Relaxed structures from a DFT study of one He atom in amorphous Na2Si2O5

They can include metastable forms, forms that only their symmetry keeps from distorting, and reference structures, such as a clean host or a free molecule. Many lattices were held, and may come from another functional. Learned potentials proposed many of the starting structures, and made any amorphous part.

A cell of the film with one added He (1 He, 24 Na, 60 O and 24 Si atoms), relaxed in r2SCAN+rVV10:
109
Lattice="10.5863 -0.2178 0.1913 -0.2059 11.5864 0.1078 0.2022 0.1109 12.012" pbc="T T T"
O 6.3 1.386 0.242
Na 1.063 5.814 0.518
O 4.773 3.444 0.668
O 2.248 0.591 0.847
O 9.858 2.35 0.996
Si 9.084 3.706 1.091
Na 3.919 10.863 1.082
O 7.439 3.565 1.161
Si 4.213 4.938 1.229
O 3.836 8.181 1.296
O 9.188 9.734 1.445
Na 10.334 0.25 1.492
O 2.685 4.797 1.674
Na 2.751 2.519 1.78
O 5.259 5.398 2.32
O 8.68 7.247 2.305
O 9.404 4.6 2.481
O 1.602 7.844 2.714
Si 8.807 8.879 2.7
Si 3.216 8.234 2.813
Na 6.085 3.453 3.05
Na 6.118 7.216 3.064
O 3.176 9.861 3.097
Si 9.008 5.965 3.245
He 0.712 0.087 3.423
O 7.403 9.218 3.463
O 4.015 2.824 3.655
O 4.014 7.463 3.926
Si 0.543 7.952 3.943
O 9.996 8.881 3.874
Na 3.572 5.172 3.951
O 7.705 5.782 4.201
O 10.322 6.305 4.166
O 5.36 10.601 4.281
O 3.26 0.364 4.468
Si 3.767 10.504 4.478
Na 10.51 3.654 4.722
Si 6.843 10.093 4.773
Si 3.829 1.841 4.863
O 7.765 11.441 4.87
O 6.87 3.517 5.161
O 9.91 1.664 5.43
O 1.17 8.216 5.387
Si 7.592 4.945 5.62
O 5.209 1.539 5.706
O 3.378 9.629 5.766
O 2.725 2.374 5.947
Si 8.827 0.643 5.959
Na 4.72 7.798 6.123
O 6.772 9.18 6.074
Na 1.105 0.595 6.244
O 1.328 4.566 6.214
Si 6.398 2.427 6.289
O 8.965 4.705 6.312
O 4.002 4.689 6.364
Na 9.739 9.209 6.436
O 6.409 5.736 6.498
Na 0.13 6.311 6.641
Si 2.106 8.959 6.61
Si 2.621 3.831 6.688
O 7.597 1.497 6.821
O 9.123 11.159 7.124
O 1.224 10.084 7.289
Si 5.283 4.885 7.389
Na 10.141 3.087 7.464
O 2.698 7.822 7.545
O 5.926 3.356 7.566
Na 7.327 7.64 7.724
O 9.518 7.593 7.885
Na 7.092 10.694 7.955
O 3.345 0.872 8.331
O 0.742 1.617 8.29
O 2.716 3.464 8.314
O 4.917 5.568 8.749
Si 2.173 1.969 8.81
Na 7.625 2.614 9.031
O 4.822 10.321 9.046
Na 10.341 10.807 8.996
Na 2.653 6.217 9.076
Si 4.226 0.074 9.417
Si 9.781 7.355 9.431
O 0.283 6.243 9.514
Na 1.945 9.068 9.466
O 9.493 3.672 9.561
O 7.073 9.006 9.551
O 5.385 1.105 9.945
Na 4.498 3.539 10.013
O 8.549 6.326 10.048
O 8.031 0.561 10.179
Si 5.728 9.485 10.194
Si 9.62 5.056 10.287
O 10.22 8.626 10.278
O 2.337 2.001 10.458
Na 6.342 6.065 10.456
Na 10.039 1.74 10.664
O 6.661 3.738 10.68
O 3.03 11.136 10.722
O 4.829 8.302 10.805
Si 6.641 0.569 10.922
O 0.416 11.564 11.12
Na 8.676 10.009 11.227
Si 2.067 0.571 11.328
O 2.31 7.644 11.358
O 5.946 10.608 11.428
Si 3.814 7.565 11.842
O 9.762 4.895 11.936
O 4.447 6.046 11.885
Na 0.627 9.274 12.045
Si 6.48 3.158 12.128

A cell of the film with one added He (1 He, 24 Na, 60 O and 24 Si atoms), relaxed in r2SCAN+rVV10:
109
Lattice="10.5863 -0.2178 0.1913 -0.2059 11.5864 0.1078 0.2022 0.1109 12.012" pbc="T T T"
O 6.301 1.392 0.24
O 4.776 3.452 0.673
Na 1.04 5.863 0.651
O 2.235 0.589 0.845
O 9.868 2.364 0.984
O 7.447 3.574 1.149
Si 9.092 3.719 1.079
Na 3.91 10.851 1.075
Si 4.225 4.947 1.24
O 3.833 8.186 1.297
O 9.187 9.741 1.443
Na 10.347 0.257 1.512
O 2.703 4.809 1.705
Na 2.758 2.518 1.783
O 5.281 5.403 2.322
O 8.683 7.254 2.307
O 9.409 4.61 2.475
O 1.601 7.836 2.713
Si 8.81 8.887 2.7
Si 3.214 8.231 2.814
Na 6.104 3.463 3.048
Na 6.121 7.227 3.065
O 3.169 9.857 3.101
Si 9.006 5.97 3.246
O 7.404 9.219 3.465
O 4.032 2.82 3.653
O 4.014 7.461 3.926
Si 0.544 7.957 3.943
O 10.004 8.893 3.869
Na 3.586 5.165 3.953
O 7.705 5.784 4.203
O 10.319 6.312 4.168
O 5.357 10.6 4.276
O 3.257 0.365 4.463
Si 3.764 10.504 4.477
Na 10.514 3.649 4.722
Si 6.838 10.092 4.773
Si 3.837 1.839 4.859
O 7.763 11.435 4.871
O 6.868 3.519 5.157
O 9.925 1.643 5.404
O 1.172 8.217 5.386
Si 7.592 4.944 5.621
O 5.215 1.533 5.705
O 3.377 9.632 5.768
O 2.729 2.373 5.939
Si 8.833 0.638 5.952
Na 4.715 7.796 6.119
O 6.763 9.18 6.074
Na 1.11 0.582 6.234
O 1.326 4.563 6.214
Si 6.403 2.426 6.284
O 8.965 4.697 6.31
O 4.001 4.687 6.364
Na 9.735 9.209 6.434
O 6.409 5.733 6.501
Na 0.127 6.306 6.649
Si 2.106 8.957 6.611
Si 2.62 3.827 6.684
O 7.613 1.508 6.812
O 9.123 11.159 7.125
O 1.221 10.076 7.293
Si 5.282 4.881 7.39
Na 10.14 3.086 7.465
O 2.7 7.818 7.542
O 5.926 3.352 7.563
Na 7.308 7.64 7.724
O 9.495 7.594 7.871
Na 7.096 10.692 7.964
O 3.331 0.864 8.324
O 0.732 1.614 8.282
O 2.711 3.456 8.31
Si 2.163 1.962 8.803
O 4.912 5.561 8.75
Na 7.63 2.633 9.029
O 4.816 10.327 9.043
Na 10.341 10.805 8.992
Na 2.641 6.206 9.069
Si 4.209 0.071 9.417
Si 9.765 7.364 9.416
O 0.274 6.259 9.486
Na 1.936 9.05 9.466
O 9.5 3.68 9.569
O 7.056 8.998 9.556
O 5.356 1.11 9.957
Na 4.491 3.534 10.011
O 8.544 6.331 10.048
O 8.007 0.565 10.162
Si 5.712 9.486 10.195
Si 9.627 5.07 10.285
O 10.206 8.636 10.26
O 2.325 1.988 10.45
Na 6.337 6.065 10.459
Na 10.031 1.736 10.659
O 6.652 3.739 10.675
O 3.01 11.126 10.718
O 4.795 8.313 10.798
Si 6.624 0.574 10.919
He 2.089 4.589 10.872
O 0.398 11.563 11.122
Na 8.666 10.02 11.224
Si 2.051 0.565 11.326
O 2.291 7.633 11.381
O 5.934 10.612 11.428
Si 3.801 7.565 11.847
O 9.776 4.916 11.935
O 4.453 6.054 11.896
Na 0.613 9.283 12.028
Si 6.48 3.163 12.125

A cell of the film with one added He (1 He, 24 Na, 60 O and 24 Si atoms), relaxed in r2SCAN+rVV10:
109
Lattice="10.5863 -0.2178 0.1913 -0.2059 11.5864 0.1078 0.2022 0.1109 12.012" pbc="T T T"
O 6.303 1.37 0.249
Na 1.06 6.046 0.623
O 4.773 3.362 0.654
O 2.138 0.897 0.884
He 2.102 9.886 1.009
O 9.961 2.42 1.054
O 7.476 3.537 1.132
Si 9.111 3.742 1.093
Si 4.163 4.843 1.196
Na 10.251 0.211 1.423
O 3.891 7.953 1.366
O 9.177 9.7 1.387
Na 1.565 2.87 1.554
Na 4.195 1.167 1.679
O 2.631 4.758 1.659
O 5.216 5.336 2.269
O 8.682 7.228 2.291
O 9.408 4.609 2.498
O 1.615 7.73 2.712
Si 8.819 8.866 2.663
Si 3.237 8.129 2.844
Na 6.066 7.194 2.958
Na 6.179 3.531 3.056
O 3.165 9.739 3.153
Si 8.995 5.972 3.265
O 7.428 9.198 3.444
O 4.162 2.635 3.517
O 10.039 8.889 3.804
Na 3.586 5.09 3.914
Si 0.557 7.945 3.927
O 4.008 7.359 3.982
O 7.679 5.755 4.193
O 10.29 6.321 4.201
O 5.376 10.558 4.278
O 3.288 0.291 4.453
Si 3.786 10.417 4.484
Si 3.886 1.769 4.801
Na 10.464 3.665 4.777
Si 6.861 10.054 4.759
O 7.775 11.409 4.868
O 6.882 3.497 5.17
O 9.926 1.629 5.389
O 1.179 8.236 5.366
Si 7.599 4.929 5.625
O 5.227 1.503 5.718
O 2.756 2.384 5.811
O 3.427 9.589 5.814
Si 8.843 0.618 5.946
Na 4.703 7.709 6.141
O 6.804 9.138 6.057
Na 1.137 0.566 6.193
O 1.35 4.543 6.184
Si 6.412 2.401 6.294
O 4.038 4.661 6.31
O 8.982 4.697 6.3
Na 9.75 9.193 6.431
O 6.427 5.714 6.512
Si 2.653 3.804 6.624
Na 0.191 6.309 6.644
Si 2.116 8.94 6.611
O 7.626 1.486 6.816
O 9.137 11.144 7.121
O 1.244 10.076 7.284
Si 5.288 4.857 7.378
Na 10.162 3.078 7.471
O 2.655 7.774 7.542
O 5.936 3.333 7.569
Na 7.337 7.603 7.697
O 9.528 7.565 7.859
Na 7.083 10.64 7.906
O 0.782 1.604 8.242
O 2.771 3.418 8.236
O 3.378 0.833 8.374
O 4.901 5.552 8.725
Si 2.209 1.952 8.782
Na 7.634 2.602 9.047
Na 10.367 10.813 8.987
Na 2.661 6.236 9.129
O 4.731 10.228 9.155
Si 9.796 7.362 9.406
Na 2.001 9.093 9.447
Si 4.247 0.054 9.493
O 0.302 6.258 9.514
O 7.069 8.988 9.472
O 9.511 3.686 9.576
O 5.479 1.047 9.918
Na 4.474 3.58 10.029
O 8.568 6.339 10.051
O 8.121 0.608 10.247
O 10.231 8.647 10.233
Si 5.764 9.435 10.223
Si 9.644 5.076 10.29
O 2.326 2.077 10.426
Na 6.34 6.071 10.436
Na 10.103 1.754 10.608
O 6.661 3.746 10.67
O 3.068 11.252 10.844
Si 6.706 0.528 10.938
O 4.997 8.194 10.905
O 0.46 11.609 11.141
Na 8.63 9.969 11.189
O 2.393 7.689 11.318
Si 2.085 0.678 11.37
O 6.089 10.558 11.408
O 4.38 5.92 11.827
O 9.794 4.925 11.946
Si 3.872 7.501 11.858
Na 0.633 9.342 11.953
Si 6.496 3.143 12.106

A cell of the film with one added He (1 He, 24 Na, 60 O and 24 Si atoms), relaxed in r2SCAN+rVV10:
109
Lattice="10.5863 -0.2178 0.1913 -0.2059 11.5864 0.1078 0.2022 0.1109 12.012" pbc="T T T"
O 6.283 1.36 0.217
O 4.75 3.356 0.642
Na 1.037 6.044 0.584
O 2.108 0.848 0.892
O 9.93 2.398 1.056
O 7.448 3.523 1.122
Si 9.083 3.722 1.094
Si 4.133 4.836 1.187
O 3.855 7.973 1.348
Na 10.238 0.193 1.445
O 9.169 9.686 1.39
Na 1.53 2.849 1.529
O 2.598 4.74 1.639
Na 4.166 1.178 1.673
He 5.236 10.768 1.738
O 5.178 5.334 2.265
O 8.642 7.214 2.288
O 9.366 4.587 2.502
O 1.564 7.74 2.69
Si 8.783 8.852 2.657
Si 3.186 8.145 2.821
Na 6.03 7.194 2.958
Na 6.163 3.543 3.052
O 3.101 9.755 3.127
Si 8.959 5.957 3.259
O 7.381 9.198 3.417
O 4.141 2.641 3.515
O 9.984 8.87 3.817
Na 3.552 5.091 3.909
Si 0.515 7.933 3.919
O 3.957 7.374 3.959
O 7.645 5.745 4.192
O 10.261 6.301 4.187
O 5.329 10.535 4.292
O 3.253 0.296 4.432
Si 3.734 10.416 4.466
Si 6.824 10.042 4.746
Si 3.854 1.769 4.793
Na 10.445 3.665 4.775
O 7.732 11.401 4.854
O 6.851 3.488 5.167
O 9.888 1.627 5.369
O 1.139 8.216 5.357
Si 7.564 4.92 5.624
O 5.189 1.496 5.716
O 2.719 2.377 5.802
O 3.368 9.589 5.794
Si 8.808 0.613 5.927
O 6.789 9.117 6.039
Na 4.667 7.728 6.121
Na 1.096 0.561 6.195
O 1.312 4.527 6.204
Si 6.377 2.392 6.289
O 4 4.651 6.313
O 8.945 4.693 6.305
Na 9.707 9.181 6.429
O 6.39 5.705 6.506
Si 2.62 3.788 6.631
Si 2.069 8.93 6.599
Na 0.158 6.296 6.655
O 7.593 1.475 6.804
O 9.109 11.141 7.1
O 1.197 10.063 7.276
Si 5.253 4.848 7.376
Na 10.131 3.072 7.471
O 2.626 7.77 7.528
O 5.906 3.325 7.563
Na 7.329 7.583 7.674
O 9.52 7.564 7.881
Na 7.049 10.646 7.879
O 2.75 3.389 8.239
O 0.745 1.597 8.251
O 3.329 0.796 8.374
O 4.87 5.537 8.727
Si 2.177 1.929 8.788
Na 7.623 2.615 9.027
Na 10.318 10.808 8.983
Na 2.647 6.241 9.124
O 4.696 10.202 9.144
Si 9.782 7.361 9.43
O 7.048 8.971 9.423
Na 1.974 9.092 9.427
Si 4.21 0.024 9.489
O 0.289 6.252 9.534
O 9.495 3.683 9.579
O 5.438 1.028 9.9
Na 4.449 3.563 10.025
O 8.553 6.333 10.066
O 8.097 0.62 10.202
Si 5.755 9.417 10.191
Si 9.628 5.07 10.299
O 10.222 8.639 10.266
O 2.304 2.048 10.434
Na 6.323 6.06 10.426
Na 10.08 1.741 10.606
O 6.637 3.74 10.655
O 3.036 11.216 10.846
Si 6.687 0.524 10.901
O 5.003 8.18 10.901
O 0.426 11.595 11.141
Na 8.627 9.965 11.207
O 2.384 7.703 11.295
Si 2.058 0.646 11.374
O 6.1 10.547 11.361
O 4.353 5.921 11.824
Si 3.859 7.506 11.844
O 9.777 4.907 11.954
Na 0.701 9.374 11.989
Si 6.472 3.132 12.09

A cell of the film with one added He (1 He, 24 Na, 60 O and 24 Si atoms), relaxed in r2SCAN+rVV10:
109
Lattice="11.727 -0.1606 0.0429 -0.1636 11.0935 -0.3904 0.0427 -0.3998 11.1736" pbc="T T T"
Si 5.965 8.595 -0.153
O 5.517 1.468 0.01
O 4.426 8.395 0.237
Na 0.084 10.565 0.368
O 6.393 5.53 0.567
Na 0.779 6.996 0.636
Na 9.617 7.558 0.94
O 6.934 8.452 1.168
Na 10.894 2.707 1.302
O 1.05 1.598 1.363
Na 7.778 3.792 1.485
Na 2.111 4.558 1.478
Si 3.66 8.075 1.643
Si 5.249 1.654 1.702
O 2.795 6.763 1.667
O 3.62 1.31 1.782
O 11.639 4.875 1.811
O 11.426 8.586 1.838
O 5.538 3.2 1.945
O 2.869 9.47 1.979
Na 4.869 5.405 2.124
O 6.167 0.627 2.466
Si 2.163 1.598 2.494
O 9.415 6.094 2.734
O 4.863 7.971 2.77
Si 6.477 8.252 2.763
Na 8.224 0.152 3.072
O 9.207 2.228 3.068
Si 10.923 5.446 3.085
O 2.255 3.017 3.299
O 6.942 6.745 3.302
Si 11.515 8.356 3.412
Si 2.35 10.035 3.392
O 1.856 0.398 3.592
O 7.002 9.421 3.671
O -0.037 6.872 3.751
Si 8.271 6.031 3.929
O 7.956 4.39 3.998
O 1.273 9.008 4.028
O 3.993 4.867 4.094
Si 9.226 3.303 4.211
Na 5.969 3.414 4.183
O 10.544 4.307 4.252
O 10.456 9.041 4.371
Na 5.594 0.197 4.505
Si 3.283 3.498 4.532
O 3.51 10.168 4.519
Na 2.207 6.666 4.609
He 11.601 1.545 5.025
O 4.239 2.279 4.958
Na 5.214 6.444 5.032
Na 8.482 8.952 5.214
O 8.664 6.607 5.339
Na 0.121 10.49 5.562
O 9.069 2.754 5.767
O 2.288 3.873 5.79
O 3.918 7.938 5.977
Si 3.864 9.502 5.979
Na 10.757 7.408 6.122
O 5.25 10.364 6.296
O 0.667 5.951 6.526
O 7.651 0.631 6.571
Na 10.13 4.842 6.668
Si 1.369 4.589 6.887
Na 3.794 1.437 6.959
Si 8.168 2.13 6.975
O 5.621 5.456 7.001
O 2.795 10.191 7.046
O 6.835 3.044 7.094
Si 6.676 10.576 7.068
O 0.268 3.4 7.261
Na 7.389 6.946 7.285
O 7.528 9.271 7.266
O 11.406 9.095 7.529
O 0.154 0.735 7.82
Si 5.918 4.168 7.852
Na 3.903 6.703 7.899
O 9.493 6.658 8.046
O 9.051 2.046 8.336
Si 0.547 2.216 8.331
O 2.329 4.814 8.252
O 4.556 3.343 8.366
Na 0.709 7.331 8.414
Si 11.547 10.335 8.518
O 2.174 2.236 8.634
Na 9.296 8.782 8.552
Si 2.656 9.741 8.652
O 6.456 0.275 8.868
O 2.69 8.206 8.903
O 9.971 4.361 9.022
Si 3.068 3.596 9.068
O 6.754 4.544 9.213
O 1.312 10.497 9.256
Si 9.881 5.957 9.427
O 3.869 10.615 9.377
Si 9.809 2.867 9.593
O 10.405 10.466 9.63
O 11.384 2.333 9.697
O 6.415 7.106 9.876
Si 5.56 -0.17 10.164
O 11.11 6.59 10.202
Na 8.569 0.415 10.302
Si 7.041 5.648 10.398
O 6.238 9.668 10.374
O 8.625 5.968 10.514
O 3.17 3.638 10.634
Na 2.574 1.231 10.816
Na 5.403 3.327 10.881
O 9.081 2.548 10.954

A cell of the film with one added He (1 He, 24 Na, 60 O and 24 Si atoms), relaxed in r2SCAN+rVV10:
109
Lattice="11.727 -0.1606 0.0429 -0.1636 11.0935 -0.3904 0.0427 -0.3998 11.1736" pbc="T T T"
Si 6.03 8.649 -0.145
O 5.493 1.484 0.003
O 4.485 8.488 0.236
Na 0.082 10.559 0.381
O 6.35 5.561 0.555
Na 0.776 7 0.643
Na 9.61 7.571 0.957
O 6.985 8.49 1.183
Na 10.896 2.706 1.31
O 1.044 1.591 1.372
Na 7.778 3.815 1.461
Na 2.119 4.559 1.463
O 2.844 6.781 1.58
Si 3.692 8.106 1.613
Si 5.242 1.666 1.697
O 3.616 1.318 1.798
O 11.649 4.874 1.814
O 5.537 3.212 1.938
O 11.431 8.581 1.857
O 2.87 9.477 1.98
Na 4.864 5.418 2.119
O 6.163 0.638 2.458
Si 2.156 1.603 2.505
O 9.435 6.109 2.748
O 4.883 7.988 2.754
Si 6.496 8.271 2.768
Na 8.219 0.165 3.066
O 9.212 2.227 3.07
Si 10.936 5.443 3.091
O 2.247 3.026 3.303
O 6.96 6.761 3.295
Si 11.528 8.342 3.429
Si 2.35 10.039 3.394
O 1.85 0.402 3.603
O 7.006 9.436 3.69
O -0.007 6.858 3.76
Si 8.28 6.036 3.93
O 7.958 4.396 3.98
O 1.284 9.006 4.036
O 4.004 4.878 4.066
Si 9.227 3.307 4.207
Na 5.964 3.416 4.181
O 10.547 4.307 4.255
O 10.464 9.009 4.396
Na 5.596 0.189 4.496
Si 3.273 3.528 4.53
O 3.512 10.18 4.518
Na 2.213 6.624 4.633
O 4.216 2.313 4.992
Na 5.232 6.449 5.001
Na 8.486 8.953 5.231
O 8.651 6.601 5.352
Na 0.129 10.439 5.591
O 2.268 3.99 5.748
O 9.053 2.772 5.765
O 3.914 7.93 5.942
Si 3.868 9.495 5.97
Na 10.723 7.395 6.154
O 5.256 10.353 6.288
O 7.644 0.644 6.565
O 0.586 5.934 6.588
Na 10.077 4.848 6.681
Si 1.319 4.576 6.892
Na 3.835 1.402 6.97
Si 8.161 2.142 6.977
O 5.601 5.458 6.982
O 6.827 3.053 7.108
O 2.806 10.172 7.051
Si 6.676 10.587 7.067
O 0.267 3.328 7.206
Na 7.353 6.96 7.294
O 7.537 9.291 7.281
O 11.4 9.048 7.564
O 0.148 0.681 7.819
Si 5.903 4.183 7.85
Na 3.834 6.662 7.812
O 9.428 6.641 8.087
O 9.054 2.057 8.33
Si 0.551 2.167 8.3
O 2.279 4.77 8.262
O 4.545 3.357 8.372
Na 0.703 7.314 8.444
Si 11.55 10.297 8.538
O 2.182 2.185 8.587
Na 9.276 8.763 8.603
Si 2.669 9.713 8.655
O 6.436 0.302 8.852
O 2.699 8.176 8.89
O 10.026 4.358 9.028
Si 3.042 3.552 9.059
O 6.737 4.583 9.204
O 1.324 10.467 9.262
O 3.888 10.574 9.387
Si 9.873 5.945 9.452
Si 9.836 2.861 9.586
O 11.404 2.307 9.671
O 10.414 10.448 9.653
O 6.5 7.16 9.892
He 4.024 6.019 9.985
Si 5.571 -0.158 10.162
O 11.09 6.617 10.217
Na 8.58 0.413 10.305
Si 7.045 5.665 10.403
O 6.311 9.72 10.375
O 3.126 3.558 10.626
O 8.64 5.894 10.566
Na 2.565 1.201 10.826
O 9.108 2.545 10.948
Na 5.371 3.347 10.877

A cell of the film with one added He (1 He, 24 Na, 60 O and 24 Si atoms), relaxed in r2SCAN+rVV10:
109
Lattice="11.727 -0.1606 0.0429 -0.1636 11.0935 -0.3904 0.0427 -0.3998 11.1736" pbc="T T T"
Si 5.943 8.58 -0.153
O 5.521 1.454 0.018
O 4.404 8.392 0.242
Na 0.109 10.558 0.347
O 6.405 5.512 0.564
Na 0.767 6.987 0.638
He 9.037 10.325 0.819
Na 9.612 7.558 0.93
O 6.912 8.429 1.164
Na 10.897 2.699 1.306
O 1.06 1.598 1.359
Na 7.782 3.789 1.487
Na 2.109 4.553 1.476
Si 5.254 1.648 1.709
O 2.777 6.761 1.677
Si 3.643 8.073 1.652
O 3.626 1.3 1.796
O 11.639 4.873 1.814
O 11.427 8.584 1.829
O 5.54 3.196 1.944
O 2.855 9.471 1.989
Na 4.869 5.394 2.116
O 6.178 0.631 2.478
Si 2.166 1.598 2.498
O 9.408 6.087 2.727
O 4.848 7.963 2.775
Si 6.463 8.239 2.761
Na 8.218 0.166 3.142
O 9.228 2.222 3.077
Si 10.919 5.448 3.084
O 2.259 3.019 3.299
O 6.931 6.731 3.299
Si 11.503 8.362 3.404
Si 2.336 10.039 3.401
O 1.845 0.405 3.602
O -0.049 6.88 3.75
O 6.988 9.409 3.668
Si 8.266 6.023 3.923
O 7.961 4.38 3.999
O 1.254 9.017 4.035
O 4.001 4.864 4.091
Si 9.238 3.3 4.216
Na 5.972 3.413 4.184
O 10.548 4.313 4.258
O 10.432 9.05 4.351
Na 5.578 0.196 4.505
Si 3.289 3.497 4.531
O 3.501 10.165 4.522
Na 2.202 6.668 4.606
O 4.242 2.275 4.956
Na 5.211 6.443 5.033
Na 8.461 8.939 5.21
O 8.661 6.607 5.33
Na 0.081 10.513 5.546
O 9.082 2.747 5.771
O 2.301 3.874 5.793
O 3.922 7.938 5.984
Si 3.864 9.502 5.982
Na 10.758 7.408 6.107
O 5.25 10.369 6.294
O 0.679 5.955 6.519
O 7.659 0.625 6.574
Na 10.141 4.839 6.666
Si 1.38 4.594 6.885
Na 3.791 1.435 6.958
Si 8.174 2.126 6.977
O 5.629 5.453 6.999
O 2.798 10.192 7.048
O 6.839 3.038 7.087
Si 6.676 10.573 7.07
O 0.275 3.406 7.257
Na 7.396 6.939 7.28
O 7.523 9.264 7.266
O 11.413 9.099 7.513
O 0.163 0.742 7.808
Si 5.923 4.163 7.846
Na 3.927 6.71 7.915
O 9.506 6.659 8.032
O 9.051 2.043 8.34
Si 0.552 2.222 8.326
O 2.337 4.819 8.252
O 4.561 3.339 8.359
Na 0.708 7.329 8.408
Na 9.3 8.783 8.542
Si 11.552 10.339 8.502
O 2.178 2.241 8.635
Si 2.656 9.741 8.651
O 6.46 0.268 8.873
O 2.689 8.207 8.905
O 9.968 4.363 9.021
Si 3.077 3.598 9.067
O 6.76 4.533 9.207
O 1.312 10.499 9.251
Si 9.88 5.96 9.418
O 3.868 10.617 9.378
Si 9.812 2.869 9.594
O 10.407 10.472 9.609
O 11.388 2.339 9.691
O 6.381 7.087 9.875
Si 5.561 -0.179 10.167
O 11.107 6.591 10.199
Na 8.576 0.418 10.299
Si 7.036 5.641 10.392
O 6.227 9.65 10.371
O 8.616 5.989 10.494
O 3.186 3.64 10.632
Na 2.581 1.23 10.813
Na 5.421 3.306 10.874
O 9.088 2.55 10.957

A cell of the film with one added He (1 He, 24 Na, 60 O and 24 Si atoms), relaxed in r2SCAN+rVV10:
109
Lattice="11.727 -0.1606 0.0429 -0.1636 11.0935 -0.3904 0.0427 -0.3998 11.1736" pbc="T T T"
Si 5.955 8.586 -0.162
O 5.524 1.451 0.015
O 4.414 8.415 0.23
Na 0.065 10.564 0.346
O 6.369 5.511 0.555
Na 0.721 7.052 0.65
Na 9.543 7.612 0.962
O 6.923 8.431 1.159
Na 10.903 2.705 1.336
O 1.061 1.59 1.354
Na 2.088 4.564 1.426
Na 7.785 3.797 1.489
O 2.766 6.768 1.623
Si 3.64 8.075 1.627
Si 5.26 1.639 1.705
O 3.632 1.294 1.791
O 11.627 4.892 1.814
O 5.552 3.185 1.949
O 11.39 8.615 1.853
O 2.848 9.466 1.986
Na 4.849 5.374 2.107
O 6.185 0.612 2.461
Si 2.171 1.598 2.489
O 9.405 6.104 2.738
O 4.842 7.953 2.753
Si 6.457 8.23 2.753
Na 8.237 0.14 3.089
O 9.237 2.222 3.08
Si 10.915 5.462 3.089
O 2.263 3.028 3.273
O 6.923 6.722 3.288
Si 11.49 8.375 3.424
Si 2.337 10.041 3.399
O 1.856 0.412 3.603
O 6.981 9.399 3.662
O -0.049 6.891 3.757
Si 8.256 6.024 3.927
O 7.964 4.378 3.997
O 1.248 9.029 4.038
O 3.996 4.872 4.089
Si 9.246 3.304 4.216
Na 5.974 3.408 4.186
O 10.55 4.324 4.26
O 10.424 9.046 4.386
Na 5.582 0.182 4.483
Si 3.282 3.503 4.516
O 3.507 10.159 4.518
Na 2.197 6.674 4.624
O 4.233 2.28 4.945
Na 5.218 6.435 5.029
Na 8.446 8.939 5.219
O 8.631 6.612 5.337
Na 0.081 10.504 5.556
O 9.102 2.753 5.771
O 2.277 3.879 5.765
O 3.947 7.941 5.983
Si 3.882 9.505 5.979
Na 10.728 7.391 6.119
O 5.266 10.383 6.282
O 7.695 0.632 6.602
O 0.671 5.946 6.551
Na 10.155 4.811 6.718
Na 3.802 1.418 6.938
Si 1.38 4.58 6.888
Si 8.195 2.143 6.981
O 5.616 5.447 6.999
O 2.814 10.188 7.047
O 6.855 3.048 7.066
Si 6.687 10.582 7.075
O 0.28 3.388 7.263
Na 7.369 6.945 7.28
O 7.523 9.267 7.279
O 11.399 9.082 7.523
O 0.157 0.721 7.804
Si 5.928 4.156 7.836
Na 3.908 6.694 7.901
O 9.453 6.623 8.044
O 2.361 4.785 8.241
O 9.072 2.119 8.346
Si 0.562 2.195 8.322
O 4.579 3.306 8.337
Na 0.698 7.342 8.419
Si 11.546 10.325 8.508
O 2.192 2.208 8.612
Na 9.301 8.763 8.57
Si 2.661 9.732 8.649
O 6.457 0.28 8.871
O 2.688 8.197 8.897
Si 3.099 3.558 9.048
O 10.092 4.399 9.115
O 6.761 4.527 9.201
O 1.312 10.487 9.244
O 3.874 10.601 9.382
Si 9.866 5.997 9.452
Si 9.855 2.891 9.62
O 10.403 10.47 9.617
O 11.411 2.302 9.698
O 6.393 7.089 9.869
Si 5.566 -0.182 10.164
O 11.034 6.754 10.214
Na 8.584 0.435 10.304
Si 7.024 5.633 10.392
O 6.247 9.654 10.361
He 0.826 4.763 10.454
O 8.605 5.956 10.529
O 3.211 3.587 10.613
Na 2.584 1.211 10.811
Na 5.43 3.292 10.871
O 9.115 2.558 10.971
